Calculated properties

Formula & Symmetry & Case & Method & Remark & Result \\
\hline
low-density amorphous InGaZnO$_{4}$ (5.53 g/cm³) & - & In atom (bonded to 5 O; 2.45 Å from the defect) at an O vacancy holding two H (charge +2; as one H on metal and a hydroxyl; the missing O was bonded to 1 In, 1 Ga and 1 Zn; nearest metals Zn at 1.9 Å, In at 2.1 Å, Ga at 2.7 Å, Zn at 3.4 Å and Zn at 3.4 Å) & r2SCAN & such values missed their lab check, which had only other elements; a learned potential made the glass & ¹¹⁵In C_Q 184 MHz; electric field gradient asymmetry parameter 0.75 \\
amorphous oxide with a metal composition of In:Ga:Zn = 4:2:3 & - & O atom (bonded to 1 In, 1 Ga and 2 Zn; 2.63 Å from the defect) at interstitial H (charge +1; as a hydroxyl; nearest metals Ga at 2.5 Å, In at 2.5 Å, In at 2.6 Å, Ga at 2.7 Å and In at 2.8 Å) & r2SCAN & not checked against measurements; a learned potential made the glass; without the cell's charged background, about 0.2 eV higher per unit of positive charge; with the core hole its sign may differ & O 1s BE shift (initial state only) vs. mean O BE of the defect-free film -0.08 eV; O 1s BE shift (initial state only, same atom, defective minus pristine) -0.05 eV \\
an isolated pair of neutral B and I atoms & - & lowest electronic state found, spin-unrestricted & scalar-relativistic ωB97M-V & unlike r2SCAN's & net number of unpaired spins at a separation of 0.5 Å 0.00; net number of unpaired spins at a separation of 1 Å 0.00 \\
gas-phase reaction AgCl(vtms) → AgCl + SiMe3(vinyl) & - & vtms: vinyltrimethylsilane & PBE0-D3(BJ) & not checked against measurements & BDE at 298 K 129.5 kJ mol⁻¹; reaction entropy at 298 K and 1 bar 153 J/(mol K) \\
PtAl$_{2}$ & Fm$\bar{3}$m, #225 & F at a vacancy trap on the Al sublattice, F next to 2 Al, one Pt atom moved from its own site to a site of Al, including the vacancy's formation, F taken from F2 gas, removed Al referred to the pure element & PBEsol on rescaled r²SCAN geometries & not checked against measurements & E$_{sol}$ (no ZPE) -0.18 eV; energy of solution corrected for zero-point vibrations using r2SCAN frequencies -0.16 eV \\
TiN & Fm-3m & cleavage on the (111) plane, cut between atomic planes 1.22 Å apart, with N outermost on one side and Ti on the other & r2SCAN & r2SCAN probably overstates the clean faces' magnetism & unrelaxed E$_{sep}$ (opening δ = 0.15 Å) 0.245 J m⁻²; unrelaxed E$_{sep}$ (opening δ = 0.3 Å) 0.869 J m⁻²; unrelaxed E$_{sep}$ (opening δ = 0.45 Å) 1.731 J m⁻²; unrelaxed E$_{sep}$ (opening δ = 0.6 Å) 2.712 J m⁻²; unrelaxed E$_{sep}$ (opening δ = 0.67 Å) 3.186 J m⁻²; unrelaxed E$_{sep}$ (opening δ = 0.8 Å) 4.062 J m⁻² \\
W & Pm$\bar{3}$n, #223 & fluorine at an interstitial site (F$_{\mathrm{i}}$), under 1 bar of F2, if no compound forms & r²SCAN+rVV10 on rescaled r²SCAN geometries & not checked against measurements & log10 of the fluorine solubility (atoms per host atom) at 100 °C -31.0; log10 of the fluorine solubility (atoms per host atom) at 400 °C -19.2; log10 of the fluorine solubility (atoms per host atom) at 800 °C -13.6 \\
TiC & Fm$\bar{3}$m, #225 & magnesium-on-titanium substitution (Mg$_{\mathrm{Ti}}$) & RPBE on r²SCAN geometries & not checked against measurements & dissolution energy of Mg with elemental bulk Mg and Ti as reference states 4.48 eV \\
gas-phase dissociation SiF(OMe)2 → Si(OMe)2 + F & - & - & B2GP-PLYP-D3(BJ)//ωB97X-D3(BJ) & not checked against measurements & ΔE$_{diss}$(0 K) 4.53 eV \\
2×1 reconstruction of the Si$_{0.5}$Ge$_{0.5}$ (100) surface terminated with one hydrogen per dimerized atom & - & GeH4 adsorbed, 1.22 nm² cell, gas at 10 Pa & transition-state theory on ωB97M-V//r²SCAN+rVV10 & not checked against measurements; one random arrangement of the alloy & log10 θ$_{eq}$ of the intact molecule at 250 °C, neglecting reactions -7.9 \\
α-cristobalite SiO$_{2}$(101) terminated by 4.9 non-geminal single silanol groups per nm² & - & reaction O-SiMe3* + NH3 → O-H* + SiMe3(NH2) (inhibitor's displacement; following O-H* + SiMe3(NMe2) → O-SiMe3* + HNMe2; the grafted Si is bonded to one O of the surface), 1.63 nm² cell & HSE06-D3(BJ)//r²SCAN+rVV10 & not checked against measurements; a higher saddle may lie on the way & surface reaction barrier from the adsorbed reactant, E$_{act}$ 1.82 eV; transition state energy with respect to the isolated reactants 1.12 eV; reverse reaction barrier relative to the adsorbed product state 0.90 eV; maximum uphill energy along the full pathway through desorption, from any state to any later one 1.82 eV \\
gas-phase addition reaction Rh[MeC(NMe)2](CO)$_{2}$ + HCl → RhH[MeC(NMe)2]Cl(CO)$_{2}$ & - & Me-amd: N,N'-dimethylacetamidinate & ωB97X-D3(BJ) & - & Hirshfeld charge q_Rh in reactant 1 0.22 e; second reactant's reacting Cl–H bond length 1.28 angstrom; Mayer bond order of the reacting Cl-H bond in the second reactant 0.99; charge on the chlorine centre in the second reactant by Hirshfeld partitioning -0.13 e \\
Zr(NEtMe)4 adsorbed on bare monoclinic ZrO2(-111) & - & coverage 0.75 per nm², intact & HSE06-D3//r²SCAN+rVV10 & not checked against measurements & ΔE$_{ads}$ (negative means binding) -3.94 eV \\
WSi$_{2}$ & I4/mmm, #139 & freestanding 1.82 nm (110) film, 8 atomic layers, 300 K, current along [1-10] & PBEsol + non-self-consistent spin-orbit coupling on rescaled r²SCAN geometries & not checked against measurements & Sharvin conductance per unit width with E$_{F}$ shifted by -0.2 eV 8.37 G₀/nm; Sharvin conductance per unit width with E$_{F}$ shifted by -0.1 eV 7.98 G₀/nm; Sharvin conductance per unit width with E$_{F}$ shifted by +0.1 eV 8.56 G₀/nm; Sharvin conductance per unit width with E$_{F}$ shifted by +0.2 eV 8.29 G₀/nm \\
Bi-substituted m-phase ZrO$_{2}$ (P21/c) with a Bi cation fraction of 12.5% and a compensating O-vacancy fraction of 3.12% & - & stress-free, one quasi-random Zr28Bi4O62 cell & r2SCAN & not checked against measurements; the monoclinic phase is strongly distorted & shortest cell edge in the pseudocubic setting 5.214 angstrom; intermediate pseudocubic lattice parameter 5.241 angstrom; longest cell edge in the pseudocubic setting 5.438 angstrom \\
the gas-phase dissociative electron attachment e⁻ + AlMeI2 → AlMeI⁻ + I & - & - & PBE0-D3(BJ)//ωB97X-D3(BJ) & not checked against measurements & thermodynamic threshold (T = 0 K) 1.82 eV \\